Calculated properties

Compound & Symmetry & Case & Functional & Remark & Result \\
\hline
gaseous Cr(C2H4)(CO)5 & - & name: pentacarbonyl(ethylene)chromium & r²SCAN-D4//ωB97X-D3(BJ) & not checked against measurements & adiabatic electron affinity (the anion is in loosely held pieces) 1.28 eV; anion vertical detachment energy (the anion is in loosely held pieces) 2.63 eV \\
a-In–Ga–Zn–O with cation ratio In:Ga:Zn = 1:2:1 & - & O atom (bonded to 3 Ga; 2.21 Å from the defect) at interstitial H (charge -1; as a hydroxyl; nearest metals In at 2.7 Å, In at 2.9 Å, Ga at 3.1 Å, Ga at 3.2 Å and In at 3.2 Å) & r²SCAN & not checked against measurements; a learned potential made the glass; metals trap two of the electrons, and in HSE06 such forms are almost never as stable as charge +1; includes a lasting rearrangement of the glass; without the cell's charged background, about 0.2 eV higher per unit of positive charge; with the core hole its sign may differ & initial-state O 1s binding-energy shift (relative to its element's mean in the defect-free film) 0.42 eV; initial-state O 1s binding-energy shift (relative to the same atom without the defect) -0.41 eV \\
monoclinic IGZO & P2/m & lithium at the zinc position paired with aluminum at the gallium position, with its cations ordered, net spin 2 μB at charge +1 and 1 μB at charge 0 & HISS & the pair isn't bound at some charges; the carrier changes its orbital on the way; such barriers missed their lab check, and real ones can be far lower & Marcus capture barrier (electron capture at charge +1) 0.80 eV; Marcus capture barrier (hole capture at charge 0) 0.05 eV \\
HfO2 & Pca21 & Sr on Hf's site next to Y on Hf's site, charge 0, spin 1/2, about C1 symmetry, nucleus: O with 2 Hf at 2.10 to 2.12 Å, 1 O at 2.33 Å and 1 Sr at 2.47 Å, with the most spin & DD-PBE0 on HSE06 geometries & a lower, rearranged state exists; the electron may be partly the host's own & isotropic ¹⁷O hyperfine coupling a -46.4 MHz; axial ¹⁷O hyperfine coupling b (A∥ = a + 2b) -106 MHz; quadrupole coupling eQVzz/h of ¹⁷O -11.7 MHz; net spin on the atom (in its Voronoi cell) 0.684 electrons \\
Ir(111), with a quarter layer of O in fcc hollows (2×2) & - & band of the symmetric Ru-C stretch of CH bonded to two C and Ru (one mode per cell) at the reacting site after the step RuCp2 → C10H9Ru* + H* (RuCp2 dissociates at a C-H bond of a ring), 1.0 nm² cell & rev-vdW-DF2 & not checked against measurements; the product may have lower forms & infrared intensity (per cell, field normal to the surface) 0.0 km/mol \\
V_Ga near the Al$_{2}$SiO$_{5}$/GaN(0001) interface & - & 4.1 Å into the GaN from interface 2, the N face, (000-1), of GaN against Al2SiO5, at a site bonded to 4 N & HSE06 & one site in one model; this method missed its lab check & isotropic N-14 hyperfine coupling of the atom with the most spin (charge state -2) 37.1 MHz \\
α-Al$_{2}$O$_{3}$(0001) surface without adsorbates & - & band of the Al-O stretch of O bonded to two Al and Hf (one mode per cell) at the reacting site after the step HfCl4 → HfCl3* + Cl*, 1.4 nm² cell & r²SCAN+rVV10 & other bonds also changed, which the equation doesn't show; the product may have lower forms & mean length of the stretching bonds 1.783 Å; Cartesian force constant between the bond's two atoms (along the bond) 12.8 eV/Å² \\
hexafluorobutadiene adsorbed on GaN(0001), with NH2 on three in four of the top Ga atoms and NH3 on the rest & - & coverage 0.95 per nm², intact & HSE06-D3//r²SCAN+rVV10 & not checked against measurements; the slab has an unscreened polarization field; at best metastable, as a reacted form is lower in r2SCAN+rVV10 & adsorption energy (negative if bound) -0.37 eV \\
wurtzite AlN & P63mc & B on Al's site next to Mg on Al's site, charge 0, spin 1/2, about Cs symmetry, nucleus: N with 1 B at 1.47 Å, 2 Al at 1.90 to 1.91 Å and 1 Mg at 2.12 Å, 3.26 Å from the atom with the most spin & PBEsol on HSE06 geometries & - & isotropic ¹⁴N hyperfine coupling a 1.73 MHz; axial ¹⁴N hyperfine coupling b (A∥ = a + 2b) 1.84 MHz; net spin on the atom (in its Voronoi cell) 0.035 electrons \\
Ga$_{2}$O$_{3}$ in the amorphous state & - & O atom (bonded to 3 Ga; 3.54 Å from the defect) at an O vacancy holding two H (charge +2; as one H on metal and a hydroxyl; the missing O was bonded to 3 Ga; nearest metals Ga at 1.9 Å, Ga at 2.3 Å, Ga at 2.5 Å, Ga at 2.7 Å and Ga at 2.9 Å) & r²SCAN & not checked against measurements; a learned potential made the glass; without the cell's charged background, about 0.2 eV higher per unit of positive charge; with the core hole its sign may differ & initial-state O 1s binding-energy shift (relative to its element's mean in the defect-free film) 0.76 eV; initial-state O 1s binding-energy shift (relative to the same atom without the defect) 0.99 eV \\
Ru(0001) surface with a (2×2) overlayer of O in hcp hollows at 0.25 ML coverage & - & band of the antisymmetric deformation of CH3 bonded to N (mixed with the umbrella of CH3 bonded to N; the higher in wavenumber of 2 such; 16 modes per cell) at the reacting site after the step Hf(NMe2)4 → Hf(NMe2)3* + NMe2*, 1.0 nm² cell & r²SCAN+rVV10 & such values missed their lab check in r2SCAN+rVV10; the product may have lower forms & harmonic wavenumber (intensity-weighted mean) 1481 cm-1; harmonic wavenumber with D in place of H 1067 cm-1 \\
the gas-phase ligand exchange MoBr4 + SiCl4 → MoBr3Cl + SiBrCl3 & - & - & PBE0-D3(BJ)//ωB97X-D3(BJ) & not checked against measurements; a lower saddle may exist & activation enthalpy at 298 K (from separated reactants, triplet path) 98.9 kJ/mol \\